formula, system, method, remark, O K-edge XAS peak position (5th of 5 peaks) [eV]
a-InGaZnO (In:Ga:Zn = 1:3:6), "O atom (neighbours Ga at 1.84 Å (which has 4 O), Zn at 1.94 Å (5 O), Zn at 2.31 Å (5 O), In at 2.34 Å (6 O)), defect-free, melt-quenched sample 1, broadened by 1 eV, energy scale aligned to the experimental peak of ZnO", LAK with a full core hole on r2SCAN geometries, such values missed their lab check; a learned potential made the glass, 543.9